DFT results

r²SCAN with semicore states predicts that an O atom (bonded to 4 Zn at 1.94 to 2.06 Å) in amorphous In-Ga-Zn oxide (In:Ga:Zn = 1:1:2) (defect-free, quenched sample 7) (remark: such values missed their lab check; a learned potential made the glass) has a ¹⁷O quadrupolar coupling constant C_Q of 2.90 MHz.
rev-vdW-DF2 gives the band of the C-H stretch of CH3 bonded to N (the 5th highest in wavenumber of 6 such; one mode per cell) at the reacting site after the step Hf(NMe2)4 → Hf(NMe2)3* + NMe2* on bare AlN(101̄0) (0.9 nm² cell) (remark: the product may have lower forms) a mean length of the bonds involved in the stretch of 1.115 Å.
rev-vdW-DF2 predicts that the band of the scissor of CH2 bonded to C and Zn (one mode per cell) at the reacting site after the step O-SiMe3* + ZnEt2 → O-ZnEt* + SiMe3Et (earlier: SiMe3(NMe2) binds at O-H and loses NMe2 as HNMe2) on hydroxylated α-Al2O3(0001), with 15.3 bridging OH per nm² (1.4 nm² cell) (remark: such values missed their lab check in r2SCAN+rVV10; the product may have lower forms) has a harmonic wavenumber of 1406 cm⁻¹.
r²SCAN+rVV10 on rev-vdW-DF2 geometries gives an ordered monolayer of the phosphonic acid C11H25O4P (R-PO(OH)2 → RPO3H* + ½ H2, R = 11-hydroxyundecyl) on unmodified platinum (111) (5 molecules per nm², 1 per cell) (remark: this kind of calculation missed its lab check; such changes were mostly too negative; includes a rearrangement of the surface) a Φ_coated − Φ_uncoated of -1.91 eV.
ωB97M-V without VV10//ωB97X-D3(BJ) predicts that gaseous AlCl2(hmds) (name: (bis(trimethylsilyl)amido)dichloroaluminium) (remark: not checked against measurements) has an electronic contribution to the mean static polarizability of 26.1 Å^3.
RPBE on r²SCAN geometries predicts that the recoil ejection of HfF from the surface of fluorinated (1̄11) surface of monoclinic HfO₂ with 18.3 fluorine atoms per square nanometer (kick 25° from the outward normal at a random open azimuth to the group HfF as a whole, which has 3 Hf-O and 4 Hf-F bonds to the surface and whose Hf lies 1.78 Å below the highest atom, 1.31 nm² cell at 0 K) (remark: not checked against measurements) has a neutral HfF removal energy at frozen geometry of 17.59 eV.
TASK on r²SCAN geometries predicts that 4H-SiC (P63mc) with Tl on 2.78% of the C sites (1.3×10²¹ cm⁻³) (periodic array of neutral dopants, site beside 4 Si (hexagonal), at the undoped r2SCAN lattice, site symmetry 3m, no spin-orbit coupling) (remark: not checked against measurements; another form is close in energy, and other methods may prefer it; one dopant per cell can't show mixed charge states) has a free carriers per dopant in the host bands of 0.00.
HSE06 ΔSCF on r²SCAN+rVV10 geometries predicts that a surface Zn atom (bonded to 4 O; 1.3 Å below the adsorbate-free surface's top heavy atom) beside the adsorbed product of the step OH* + HCOOH → O2CH* + H2O on hydroxylated wurtzite ZnO(0001), with 5.6 bridging OH per nm² (coverage 0.92 per nm²) (remark: the slab has an unscreened polarization field; the slab's own field lowers the top's lines by roughly 0.2 eV against the substrate's; its calibration, in a metal, may not carry over; the product may have lower forms) has a Zn 2p3/2 BE (vs. E_vac of the adsorbate-free surface, one-point calibration to experiment) of 1024.83 eV.
r²SCAN molecular dynamics gives the recoil ejection of WH from the surface of initially bare W(110), then modified (added H: 10.6 per nm²) (kick along the outward normal to the group WH as a whole with ligands that it shared with its neighbours, which has 10 W-W, 2 W-H and 2 H-W bonds to the surface and whose W lies 1.06 Å below the highest atom, 0.85 nm² cell at 0 K, one trajectory after a recoil of 11.46 eV, the departing fragment being the kicked atoms with any ligands that hung on them, less any that have broken away) an elevation gain of the departing fragment at 170.28 fs of 3.50 Å, an elevation gain of the departing fragment at 222.61 fs of 4.00 Å and an elevation gain of the departing fragment at 281.18 fs of 4.50 Å.
rev-vdW-DF2 predicts that the band of the bend of OH bonded to Hf and Zr (mixed with the bend of OH bonded to Hf and two Zr; the highest in wavenumber of 3 such; one mode per cell) at the reacting site after the step O-HfCl3* + H2O → O-HfCl2(OH)* + HCl (earlier: HfCl4 binds at O-H and loses Cl as HCl) on hydroxylated monoclinic ZrO2(-111), with 4.5 bridging OH per nm² (1.3 nm² cell) (remark: not checked against measurements; the product may have lower forms) has an integrated IR absorption intensity per cell, polarised along the surface normal of 8.3 km/mol.
LAK on r²SCAN geometries gives an O atom (bonded to 2 Ga and 1 Zn at 1.80 to 2.05 Å) in Ga-Zn-O in the amorphous phase (Ga:Zn at. ratio 1:1) (defect-free, quenched sample 6) (remark: such values missed their lab check; a learned potential made the glass) a ¹⁷O quadrupolar coupling constant C_Q of 4.66 MHz.
rev-vdW-DF2 gives the band of the C-C stretch of CH3 bonded to C (one mode per cell) at the reacting site before the step Et* + H* → C2H6 (earlier: C2H6 dissociates at a bond to H) on bare Ru(0001) (1.0 nm² cell) (remark: not checked against measurements) an integrated IR absorption intensity per cell, polarised along the surface normal of 0.6 km/mol.